Calculated properties

CaMg3F8 (space group Pm-3m) was studied in AM05 (remark: doubtful: the cell and its end members may not have kept one structure), where its formation energy referenced to the Fm-3m phases of CaF2 and MgF2 equals 35.63 meV per atom.